Simulation summary

1. orthorhombic In2Sc2YN5 in Cmcm: DFT (LDA) (remark: doubtful: it includes the strain energy of another functional's geometry) ΔE relative to the I4mm configuration -1.597 meV per atom